Simulation summary

[PBEsol+U] Br4Cd2F2Zn in I4/mmm, #139: volume = 29.3 Å³ per atom
[PBEsol] Pb5S2Se2Te in R-3m, #166: volume = 28.2 Å³ per atom